Task: estimate the HISS result for Hf5TiRh8In2 (space group P2/m) (remark: doubtful: it includes the strain energy of another functional's geometry).
Answer: energy of mixing from Hf3Rh4In and Ti3Rh4In in the R-3m structure 3.757 meV/atom